Simulation summary

* ordered WS1.5Se0.5 (P3m1, no. 156): LDA (remark: doubtful: it includes the strain energy of another functional's geometry) energy of formation -0.91 eV/atom
* Zn3Pt2 (P63/mmc, no. 194): LDA (remark: doubtful: it includes the strain energy of another functional's geometry) energy of formation -0.13 eV/atom
* TiAu3Al8 (C222): MACE-MPA-0 (machine-learned potential) energy of formation -0.15 eV/atom
* SiO2 (Ima2): PBE+D3 (remark: doubtful: it includes the strain energy of another functional's geometry) energy of formation -2.78 eV/atom; vs expt.: SiO2 (alpha quartz, P3121): formation enthalpy = -910.94 kJ/mol
* WVN2 (P3m1, no. 156): rSCAN (remark: doubtful: it includes the strain energy of another functional's geometry) energy of formation -0.66 eV/atom
* Na5KS6 (Amm2, no. 38): PET-MAD-S 1.6 (machine-learned potential) energy of formation -1.03 eV/atom
* Ga2PbH2 (P-3m1, no. 164): PET-OMat-S (machine-learned potential) energy of formation 0.21 eV/atom
* SnRhHf (P-62m, no. 189): PBE (remark: doubtful: it includes the strain energy of another functional's geometry) energy of formation -0.38 eV/atom